amorphous mixed oxide of indium, gallium and zinc in the atomic proportions 4:1:1, O atom (bonded to 4 In; 3.13 Å from the defect) at interstitial H (charge -1; as a hydroxyl; nearest metals Zn at 2.3 Å, In at 2.5 Å, In at 2.6 Å, In at 2.6 Å and In at 2.8 Å) by LAK on r2SCAN geometries (remark: such values missed their lab check; a learned potential made the glass; it may ionize in a larger cell; metals trap two of the electrons, and in HSE06 such forms are almost never as stable as charge +1) -> ¹⁷O quadrupole coupling C_Q (eQV_zz/h) -1.67 MHz
surface reaction WO2Cl2* + Si* → WO2Cl* + SiCl* on the Si-terminated (112) surface of tetragonal WSi2 by harmonic transition-state theory on RPBE//rev-vdW-DF2 (remark: the surface itself rearranges) -> log10 of the forward rate constant in s⁻¹ at 200 °C, per site at unit coverages 5.4, log10 of the forward rate constant in s⁻¹ at 300 °C, per site at unit coverages 6.7, log10 of the forward rate constant in s⁻¹ at 400 °C, per site at unit coverages 7.6, log10 of the site-normalized backward rate constant in s⁻¹ at unit coverages, 300 °C 2.5